DFT results

Task: estimate the r²SCAN+rVV10 result for Ga2O3 [Cmc21, No. 36].
Answer: mass density 4.43 g cm⁻³, decomposition energy (negative if stable) 134 meV atom⁻¹ and atomization energy per atom 4.94 eV per atom
Measurements on Ga2O3 (C2/m) find a cohesive energy of 4.94 eV per atom (heats of formation). Measurements on Ga2O3 (α, R-3c) find a density of 6.48 g/cm³.

Q: What does vdW-DF-cx give for BaCdTe2 [Cmc21]?
A: The mass density is 5.88 g cm⁻³ and the decomposition energy (negative if stable) is 33 meV atom⁻¹.

Task: estimate the r²SCAN+rVV10 result for TeO2 [P212121, No. 19].
Answer: mass density 5.84 g cm⁻³, decomposition energy (negative if stable) -60 meV atom⁻¹ and atomization energy per atom 3.85 eV per atom
Experimentally, TeO2 (P41212) has a density of 5.9 g/cm³ and a cohesive energy of 3.57 eV per atom (heats of formation).

Task: estimate the r2SCAN result for Ir2BaBP [P4/mmm, No. 123].
Answer: mass density 9.94 g cm⁻³, atomization energy per atom 5.95 eV per atom and Fermi-level density of states 0.27 per eV per atom

Task: estimate the PBEsol result for PtTcTi2 [Fm-3m, No. 225].
Answer: mass density 10.95 g cm⁻³ and Fermi-level density of states 0.82 per eV per atom

Task: estimate the PBEsol result for CaNa2SiO4 [Pc, No. 7].
Answer: mass density 2.60 g cm⁻³
When CaNa2SiO4 (isometric, P213) is measured, the density is 2.79 g/cm³.

Task: estimate the r2SCAN result for MgS2 [Pnnm, No. 58].
Answer: mass density 2.52 g cm⁻³, decomposition energy (negative if stable) 43 meV atom⁻¹ and atomization energy per atom 3.61 eV per atom

Task: estimate the r²SCAN+rVV10 result for Ga2Rh2Ba [I4/mmm, No. 139].
Answer: mass density 7.92 g cm⁻³, decomposition energy (negative if stable) 28 meV atom⁻¹, atomization energy per atom 4.69 eV per atom and Fermi-level density of states 0.27 per eV per atom

Task: estimate the r2SCAN result for TiLiO2 [I41/amd, No. 141].
Answer: mass density 4.18 g cm⁻³, decomposition energy (negative if stable) -18 meV atom⁻¹, atomization energy per atom 5.86 eV per atom and Fermi-level density of states 0.26 per eV per atom
In experiments on TiLiO2 (Fm-3m), the density is 3.8 g/cm³ (powder, cubic, disordered Li and Ti).

Task: estimate the r2SCAN result for PbRb2Br6 [I4/m, No. 87].
Answer: mass density 4.43 g cm⁻³, decomposition energy (negative if stable) 30 meV atom⁻¹ and atomization energy per atom 2.63 eV per atom

Q: What does r2SCAN give for Tl2Hg2Sm3Na2 [I4/mmm, No. 139]?
A: The mass density is 8.68 g cm⁻³, the decomposition energy (negative if stable) is 23 meV atom⁻¹ and the Fermi-level density of states is 0.62 per eV per atom.

Task: estimate the r2SCAN result for Zr7ZnP8 [Fm-3m].
Answer: mass density 5.35 g cm⁻³, decomposition energy (negative if stable) 105 meV atom⁻¹, atomization energy per atom 5.57 eV per atom and Fermi-level density of states 0.47 per eV per atom

Q: What does r²SCAN+rVV10 give for YbB2S4 [I422]?
A: The mass density is 4.46 g cm⁻³, the decomposition energy (negative if stable) is 33 meV atom⁻¹ and the atomization energy per atom is 4.93 eV per atom.

Task: estimate the r2SCAN result for SnIrRh2 [I4/mmm, No. 139].
Answer: mass density 14.10 g cm⁻³, atomization energy per atom 5.47 eV per atom and Fermi-level density of states 1.199 per eV per atom

Task: estimate the r²SCAN+rVV10 result for LiAs3O4Cl2 [Pc, No. 7].
Answer: mass density 3.80 g cm⁻³, decomposition energy (negative if stable) 28 meV atom⁻¹ and atomization energy per atom 3.87 eV per atom

Q: What does r2SCAN give for LuCsO2 [R32, No. 155]?
A: The mass density is 6.18 g cm⁻³, the decomposition energy (negative if stable) is 26 meV atom⁻¹ and the atomization energy per atom is 5.51 eV per atom.
Experimentally, LuCsO2 (phase not stated) has a density of 7.8 g/cm³.

Q: What does r2SCAN give for L12 Al3Li?
A: The mass density is 2.29 g cm⁻³, the decomposition energy (negative if stable) is 10 meV atom⁻¹, the atomization energy per atom is 3.18 eV per atom and the Fermi-level density of states is 0.30 per eV per atom.

Task: estimate the r2SCAN result for LiCu2 [I4/mmm].
Answer: mass density 6.11 g cm⁻³, decomposition energy (negative if stable) 59 meV atom⁻¹, atomization energy per atom 3.10 eV per atom and Fermi-level density of states 0.28 per eV per atom

Task: estimate the r2SCAN result for Cu2SiSe3 [Imm2].
Answer: mass density 5.24 g cm⁻³, decomposition energy (negative if stable) 25 meV atom⁻¹ and atomization energy per atom 3.69 eV per atom
In experiments on Cu2SiSe3 (β, monoclinic, Cc), the density is 5.15 g/cm³.

Task: estimate the r²SCAN+rVV10 result for alpha-Ta2C [P-3m1].
Answer: mass density 15.09 g cm⁻³, decomposition energy (negative if stable) -106 meV atom⁻¹, atomization energy per atom 8.84 eV per atom and Fermi-level density of states 0.21 per eV per atom
When it is measured, the density is 15.1 g/cm³ (298 K). When Ta2C (hexagonal) is measured, the cohesive energy is 8.58 eV per atom (atomization energy from thermochemical data at 298 K).

Task: estimate the r2SCAN result for K3Na3NO2Br5 [P1, No. 1].
Answer: mass density 2.83 g cm⁻³ and decomposition energy (negative if stable) 32 meV atom⁻¹

Task: estimate the r²SCAN+rVV10 result for ScCdAgI6 [P1, No. 1].
Answer: mass density 5.25 g cm⁻³, decomposition energy (negative if stable) 27 meV atom⁻¹ and atomization energy per atom 2.84 eV per atom

Q: What does r2SCAN give for Y2PtAg [Pmc21]?
A: The mass density is 8.61 g cm⁻³, the decomposition energy (negative if stable) is 11 meV atom⁻¹, the atomization energy per atom is 5.04 eV per atom and the Fermi-level density of states is 0.59 per eV per atom.

Q: What does r2SCAN give for ScOF [Imma]?
A: The mass density is 3.17 g cm⁻³, the decomposition energy (negative if stable) is 142 meV atom⁻¹ and the atomization energy per atom is 6.52 eV per atom.

Task: estimate the r2SCAN result for PtSbS [P213, No. 198].
Answer: mass density 9.52 g cm⁻³, decomposition energy (negative if stable) 29 meV atom⁻¹, atomization energy per atom 4.19 eV per atom and Fermi-level density of states 0.42 per eV per atom

Task: estimate the r²SCAN+rVV10 result for ordered In0.25Ga0.75As0.25P0.75 [Cm, No. 8].
Answer: mass density 4.66 g cm⁻³, decomposition energy (negative if stable) 49 meV atom⁻¹ and atomization energy per atom 3.61 eV per atom

Q: What does r2SCAN give for Sn3BaTe2S2 [Pm, No. 6]?
A: The mass density is 5.44 g cm⁻³ and the atomization energy per atom is 3.63 eV per atom.

Task: estimate the r²SCAN+rVV10 result for LiC5O4N2H3·H2O [P1, No. 1].
Answer: mass density 1.82 g cm⁻³, decomposition energy (negative if stable) 84 meV atom⁻¹ and atomization energy per atom 5.06 eV per atom

Q: What does r²SCAN+rVV10 give for Rb2TlPo6 [Immm]?
A: The mass density is 7.06 g cm⁻³, the decomposition energy (negative if stable) is 57 meV atom⁻¹, the atomization energy per atom is 2.50 eV per atom and the Fermi-level density of states is 0.34 per eV per atom.

Task: estimate the r2SCAN result for NbTi2O2N3 [Cmcm, No. 63].
Answer: mass density 4.61 g cm⁻³ and atomization energy per atom 6.59 eV per atom

Task: estimate the HSE06+D3 result for KPt4Ge [P-6m2].
Answer: mass density 13.75 g cm⁻³ and decomposition energy (negative if stable) 120 meV atom⁻¹

Task: estimate the r2SCAN result for ScRuSi [P-62m].
Answer: mass density 6.28 g cm⁻³, decomposition energy (negative if stable) -103 meV atom⁻¹, atomization energy per atom 5.97 eV per atom and Fermi-level density of states 0.21 per eV per atom